compound, symmetry, case, method, remark, result
a-GaZnO (Ga:Zn = 1:2), -, "O atom (bonded to 1 Ga and 2 Zn; to 1 Ga and 3 Zn without the defect; 2.87 Å from the defect) at an O vacancy holding two H (charge 0; as two H on metals; the missing O was bonded to 1 Ga and 3 Zn; nearest metals Zn at 2.0 Å, Ga at 2.2 Å, Zn at 2.3 Å, Zn at 2.3 Å and Ga at 3.3 Å)", LAK on r²SCAN geometries, such values missed their lab check; a learned potential made the glass, oxygen-17 quadrupolar coupling C_Q 4.31 MHz
Si3H8* dissociation into SiH3SiHSiH3* and H* on Si-terminated Mo3Si(110) with 7.4 preadsorbed Br atoms per nm², -, A = 1.35 nm², RPBE//rev-vdW-DF2, "not checked against measurements; it may split as it lands; the layer rearranges into a higher form than its reference, and a lower one may exist", reaction energy for separately adsorbed reactants and products 1.91 eV
clean (0001) surface of β-Si3N4, -, "N atom (in C2H6N; bonded to 2 C, and to Si of the surface) of reacted Ti(NMe2)4 (split into C6H18N3Ti (on N and Si) and C2H6N (on Si)), areal coverage of 0.67 per square nanometer", r²SCAN ΔSCF on r²SCAN+rVV10 geometries, "not checked against measurements; the surface is metastable, as it has a lower form; other products may be lower", N 1s binding energy minus that of N bonded to 2 C and Ti in gas-phase Ti(NMe2)4 0.98 eV; initial-state part of the N 1s shift (relative to N bonded to 2 C and Ti in gaseous Ti(NMe2)4) 1.80 eV; final-state (screening) part of the N 1s shift (relative to N bonded to 2 C and Ti in gaseous Ti(NMe2)4) -0.82 eV
bixbyite O3Y2, -, "complex formed by a N dopant on an O site and a Ge dopant on an Y site (N(O)–Ge(Y)), charge +3, spin 1/2, on the Y site with 6 O at a mean 2.28 Å, about C1 symmetry, nucleus: Y with 6 O at 2.20 to 2.42 Å, 3.27 Å from the atom with the most spin", HSE06, the isotropic part lacks core polarization, smallest-magnitude principal component of A(⁸⁹Y) -5.02 MHz; ⁸⁹Y principal hyperfine coupling constant (intermediate in magnitude) -5.04 MHz; largest-magnitude principal value of the ⁸⁹Y hyperfine tensor -7.35 MHz
a-InGaO (In:Ga = 3:1), -, "In atom (bonded to 5 O; to 6 O without the defect; 2.45 Å from the defect) at an O vacancy holding two H (charge +2; as one H on metal and a hydroxyl; the missing O was bonded to 3 In and 1 Ga; nearest metals In at 2.1 Å, Ga at 2.2 Å, In at 2.2 Å, In at 2.5 Å and In at 3.4 Å)", LAK on r²SCAN geometries, "such values missed their lab check, which had only other elements; a learned potential made the glass", ¹¹⁵In NQCC (C_Q) -246 MHz
polar Pca2_1 ZrO2(001) slab between the (110) faces of two molybdenum electrodes shorted together, -, "8 cation planes thick, bcc Mo strained to fit the film, abrupt single-domain model, polarization counted from cubic fluorite, with 1 O added for each outermost cation at its top interface, polarized away from the top interface", RPBE on r²SCAN+rVV10 geometries, not checked against measurements, internal electric field along the film normal (positive along the polarization) -1.3 MV/cm
monoclinic Ga2O3, -, "complex formed by a H interstitial and a Ti dopant on a Ga site (H(i)–Ti(Ga)), charge +1, spin 1/2, on the Ga site with 6 O at a mean 2.00 Å, about C1 symmetry, nucleus: Ti with 6 O at 1.95 to 2.21 Å, part of the defect and with the most spin", PBEsol on HSE06 geometries, "transition-metal guests' couplings missed their lab check; the orbital term is left out, and may be large", ⁴⁷Ti anisotropic hyperfine coupling b (A∥ = a + 2b) 14.2 MHz
polar o-phase (Pca21) Hf0.5Zr0.5O2 (101) film with 8 layers of metal ions and vacuum on both sides, -, "polar axis: c, ordering: alternate Hf and Zr planes, adsorbate loading per face: 2 H2O per 37 Å²", r²SCAN+rVV10, not checked against measurements; it may have no barrier to the lower form; only metastable, average bond length of 2-fold coordinated O at the negative polar surface 1.95 Å; mean QTAIM charge of O coordinated by 2 cations at the negative-polarization surface -1.23 e
a-InGaO (In:Ga = 1:5), -, "O atom (neighbours Ga at 1.83 Å (which has 4 O), Ga at 2.01 Å (5 O), In at 2.24 Å (5 O); 3.27 Å from the defect) at an O vacancy (charge 0; the missing O was bonded to 2 In and 2 Ga; nearest metals In at 2.0 Å, In at 2.0 Å, Ga at 2.1 Å, Ga at 2.5 Å and Ga at 3.1 Å)", r²SCAN with half a core hole, such values missed their lab check; a learned potential made the glass, shift in the O K-edge absorption threshold with respect to the same atom without the defect -0.49 eV; O K-edge NEXAFS centroid shift referenced to the same atom without the defect 0.06 eV
Ni(tmeda)Cl adsorbed on Al-terminated NiAl(100), -, tmeda: tetramethylethylenediamine, rev-vdW-DF2, -, q_Bader(ads) -1.95 e; adsorption-induced work function change at a coverage of one adsorbate per 1.49 nm² -1.11 eV; highest harmonic vibrational frequency of the adsorbate 3067 cm⁻¹
"O split-off from surface-bound IrO(chd) on Ir(100), leaving Ir(chd)* and O*", -, "chd: 1,3-cyclohexadiene", rev-vdW-DF2, -, "dTS(Ir-O), breaking bond 2.30 Å; imaginary frequency of the transition state (magnitude, rigid slab) 247 cm⁻¹; Bader charge on the adsorbate in the transition state (net) -0.60 e; ZPVE correction to the forward barrier height -0.02 eV"
gaseous SnCl3(NHMe), -, name: trichloro(methylamido)tin, binary-encounter-Bethe (BEB) theory on G0W0 levels//ωB97X-D3(BJ), not checked against measurements, electron collisional ionisation rate coefficient in a Maxwellian plasma with kT_e = 2 eV 3.3e-16 m³/s; electron collisional ionisation rate coefficient in a Maxwellian plasma with kT_e = 3 eV 3.3e-15 m³/s; electron collisional ionisation rate coefficient in a Maxwellian plasma with kT_e = 5 eV 2.4e-14 m³/s; electron collisional ionisation rate coefficient in a Maxwellian plasma with kT_e = 10 eV 1.3e-13 m³/s
TaC, Fm-3m, "free-standing 0.63 nm thick (110) film, 4 atomic layers, 300 K, current along [1-10]", RPBE on rescaled r²SCAN geometries, not checked against measurements, ballistic conductance per unit width at E − EF = -0.2 eV 6.22 G₀/nm; ballistic conductance per unit width at E − EF = -0.1 eV 6.24 G₀/nm; ballistic conductance per unit width at E − EF = +0.1 eV 5.79 G₀/nm; ballistic conductance per unit width at E − EF = +0.2 eV 5.64 G₀/nm
"aqueous reaction Si(NH2)(OH)2-NH2 + H3PO4 + H3O⁺ (Si–N cleavage, silicon nitride cluster model)", -, "extra explicit H2O: 3, etchant: 1 mol/L, preassociated, mechanism: associative", ωB97M-V/SMD//B3LYP-D4, this method missed its lab check; ωB97M-V's Si-N barriers are far below those from measured etch rates, gas-phase electronic contribution to ΔG‡ at 25 °C 56.4 kJ mol⁻¹; implicit solvation contribution to the free energy barrier at 25 °C 1.7 kJ mol⁻¹; ΔZPE‡ at 25 °C -17.6 kJ mol⁻¹; finite-temperature enthalpy correction to the Gibbs free energy barrier (without ZPVE) at 25 °C 4.7 kJ mol⁻¹; entropic contribution (−TΔS‡) to the Gibbs free energy of activation at 25 °C -11.2 kJ mol⁻¹
an N vacancy near the interface of Al2O3 on Al0.25Ga0.75N(0001), -, "6.1 Å into the Al0.25Ga0.75N from interface 2, the N face, (000-1), of Al0.25Ga0.75N against Al2O3, total charge +1, reaction: the N vacancy + H2 → 2 H on its cations", HSE06, "one path at one site in one model; the H2 is bound to the site; the start is hardly a minimum; more than one step, with one saddle converged; not checked against measurements", Ea (forward) 0.02 eV
clean AlN(10-10), -, "ordered monolayer of the amine C6H7N (R-NH2 → RNH2*, R = phenyl), molecular coverage 4.32 nm⁻², 2 per periodic cell", rev-vdW-DF2, "not checked against measurements; protons moved, so the layer isn't quite the equation's product", energy of reaction per attached molecule starting from the unfunctionalised substrate and the gas (negative if downhill) -2.86 eV; reaction energy per unit area relative to the uncoated surface and gas-phase molecules (negative = favorable) -12.4 eV/nm²
a-InGaZnO (In:Ga:Zn = 2:3:1), -, "O atom (bonded to 2 Ga; 3.30 Å from the defect) at an O vacancy holding one H (charge -1; as H on metal; the missing O was bonded to 2 In, 1 Ga and 1 Zn; nearest metals In at 1.7 Å, Zn at 2.2 Å, Ga at 2.3 Å, In at 3.1 Å and Ga at 3.4 Å)", LAK on r²SCAN geometries, "such values missed their lab check; a learned potential made the glass; it may ionize in a larger cell; metals trap two of the electrons, and in HSE06 such forms are almost never as stable as charge +1", oxygen-17 quadrupolar coupling C_Q -5.01 MHz
GaInO4Zn, R3m, "vanadium dopant on an In site, ordered model, q = +2, n_def = 1×10²⁰ cm⁻³, without phonon-carrier scattering", HSE06 (partly with r²SCAN force constants) + T-matrix and Boltzmann transport, "the same calculation in r2SCAN missed its lab check on dopants that give free carriers; the defect's scattering is probably a little low; the change in the bonds probably reaches beyond the atoms calculated; the real, disordered material conducts heat much less well", mean defect-induced phonon scattering rate at 1 THz 1.3 ns⁻¹; mean defect-induced phonon scattering rate at 1.5 THz 7.8 ns⁻¹
rhombohedral LaAlO3, R-3c, "N on O's site next to Si on Al's site, charge +4, C1 symmetry, local vibrational mode: the highest of 5 found about its light atoms", r2SCAN, "its lab check passed, but had no case like this", harmonic vibrational frequency 1040 cm⁻¹; harmonic vibrational frequency with silicon-30 substituted for the defect's silicon-28 atom 1027 cm⁻¹; harmonic vibrational frequency with the defect's ¹⁴N replaced by ¹⁵N 1037 cm⁻¹; harmonic frequency ω with an O atom 1.60 Å away from the defect's Si labeled as ¹⁸O instead of ¹⁶O 1030 cm⁻¹
sinoite (N2OSi2), -, "complex formed by a P dopant on a Si site and a B dopant on a Si site (P(Si)–B(Si)), charge -1, spin 1/2, about C1 symmetry, nucleus: P with 1 O at 1.65 Å and 3 N at 1.68 to 1.74 Å, part of the defect and with the most spin", r²SCAN on HSE06 geometries, this charge is never the stable one; the isotropic part lacks core polarization, A_iso(³¹P) 1622 MHz; ³¹P anisotropic hyperfine coupling constant b (A∥ = a + 2b) 123 MHz
monoclinic HfO2, P2_1/c, "complex formed by a W dopant on a Hf site and a Ba dopant on a Hf site (W(Hf)–Ba(Hf)), charge +1, spin 1/2, about C1 symmetry, nucleus: O with 3 Hf at 2.05 to 2.12 Å, 2.65 Å from the atom with the most spin", PBEsol on HSE06 geometries, "a lower, rearranged state exists", a_iso(¹⁷O) -5.23 MHz; ¹⁷O dipolar hyperfine coupling T (A∥ = a_iso + 2T) -5.69 MHz; ¹⁷O NQCC -0.49 MHz; local spin population from Voronoi analysis 0.035 electrons
(101) surface of α-cristobalite SiO2 with 4.9 Q³ silanols/nm², -, "band of the Si-O stretch of OH bonded to Si (mixed with the motion of the slab's own bonds; 4 modes per cell) at the reacting site after the step O-H* + SiMe3Cl → O-SiMe2Cl* + CH4, simulation cell of 1.6 nm²", rev-vdW-DF2, the product may have lower forms, mean bond distance of the stretching bonds 1.635 Å
a-InGaZnO (In:Ga:Zn = 5:1:3), -, "O atom (bonded to 3 In and 1 Zn; 2.84 Å from the defect) at an O vacancy holding one H (charge +1; as H on metal; the missing O was bonded to 1 In, 1 Ga and 1 Zn; nearest metals Ga at 1.7 Å, Zn at 1.8 Å, In at 2.3 Å, Zn at 3.4 Å and In at 3.5 Å)", HSE06 on r²SCAN geometries, "such values missed their lab check; a learned potential made the glass; the sign means little, as η is near 1", oxygen-17 quadrupolar coupling C_Q -2.34 MHz
Ir diffusion along the (11-21)[1-100] symmetric tilt grain boundary in hcp Ru, -, -, r2SCAN, this method missed its lab check, "activation energy for diffusion along [1-100] (including any defect formation energy) 3.32 eV; activation energy for diffusion along [11-2-6] (including any defect formation energy) 3.35 eV; activation energy in the easiest direction minus the bulk value -2.07 eV; activation energy in the easiest direction minus the bulk value, plus the segregation energy -2.07 eV"
gas-phase dissociative electron attachment e⁻ + Co(CO)(NO)(thf) → Co(CO)(thf) + NO⁻, -, thf: tetrahydrofuran, PBE0-D3(BJ)//ωB97X-D3(BJ), not checked against measurements, thermochemical threshold at 0 K 1.71 eV
reaction of the WO3 model cluster WO2(OH)-OWO2OH with HF2⁻ and NH4⁺ in water that breaks the W–O bond, -, "3 additional explicit water molecules, 1 M preassociated etchant, incoming ligand binds to the metal first", ωB97M-V/SMD//B3LYP-D4, "this method missed its lab check; the vibrations don't confirm a saddle; the metal has fewer neighbors than in many solids, so may react far more easily than its film; the metal may hold too few waters; ωB97M-V's barriers on metals are below measured ones; forms with a further bridge, which can be much lower, were left out", gas-phase electronic contribution to ΔG‡ at 25 °C 127.4 kJ mol⁻¹; implicit solvation contribution to the free energy barrier at 25 °C -60.9 kJ mol⁻¹; ΔZPE‡ at 25 °C -7.0 kJ mol⁻¹; finite-temperature enthalpy correction to the Gibbs free energy barrier (without ZPVE) at 25 °C 0.5 kJ mol⁻¹; entropic contribution (−TΔS‡) to the Gibbs free energy of activation at 25 °C -4.9 kJ mol⁻¹
3R-MoS2, -, Er dopant on a Mo site (Er(Mo)), r²SCAN+rVV10, -, unpaired electron count excluding 4f shells at charge -1 0.0; unpaired electron count excluding 4f shells at charge -2 1; unpaired electron count excluding 4f shells at charge -3 0.0
Ga vacancy with added 3 H near the interface of Si3N4 on the polar faces of Al0.25Ga0.75N, -, "3.2 Å from interface 1 on the Al0.25Ga0.75N side, metal-face Al0.25Ga0.75N(0001) in contact with Si3N4", TASK, one site in one model; shallow levels aren't counted, "q(EF = E_VBM), Al0.25Ga0.75N 1 e; stable charge state at the CBM of Al0.25Ga0.75N 0.00 e"
"WSi2 (C11b), (103)[010] symmetric tilt GB, Al on Si site", -, solute coverage of one atom per 1.00 nm², r2SCAN, not checked against measurements, "segregation energy at the most stable site, relative to a substitutional site in bulk WSi2 (negative = favorable segregation) -0.35 eV"
amorphous In-Ga oxide (In:Ga = 2:1), -, "O atom (bonded to 2 In and 1 Ga; 2.92 Å from the defect) at an O vacancy with one H 2.6 Å away (charge -1; as H on metal; the missing O was bonded to 3 In and 1 Ga; the metals nearest to the vacant site are In at 1.7 Å, Ga at 2.2 Å, In at 2.2 Å, Ga at 2.5 Å and Ga at 3.5 Å)", r2SCAN, "not checked against measurements; a learned potential made the glass; metals trap two of the electrons, and in HSE06 such forms are almost never as stable as charge +1; without the cell's charged background, about 0.2 eV higher per unit of positive charge; with the core hole its sign may differ", "initial-state oxygen 1s core-electron binding energy minus its mean value in the film without defects 0.19 eV; O 1s BE shift (initial state only, same atom, defective minus pristine) 0.44 eV"
an extra Ir atom in amorphous Nb2O5, -, "charge +3, Fermi level at mid-gap, mean over cells' lowest sites", r2SCAN, not checked against measurements; a learned potential made the glass; the glass settled further in some cells, E_sol vs. bulk Ir 0.48 eV; E_sol (ref. free Ir atom) -6.63 eV
antipolar orthorhombic (Pbca) Hf0.5Zr0.5O2 with Mg on 6.25% of the cation sites and compensating vacancies on 3.12% of the O sites, -, "clamped to the polar phase's (111) plane at +2% biaxial strain, in its own lowest orientation, one quasi-random Hf15Zr15Mg2O62 cell", r2SCAN, not checked against measurements, energy relative to the polar orthorhombic Pca2_1 film -3.2 meV per formula unit